## ZnTi₄In₅ (space group No. 123)
DFT (PBEsol) results
lowest optical phonon at the zone centre (negative if imaginary): -39.48 cm⁻¹

## LuSiO (space group No. 166)
MACE-MPA-0 (machine-learned potential) results
lowest optical phonon at the zone centre (negative if imaginary): 97.28 cm⁻¹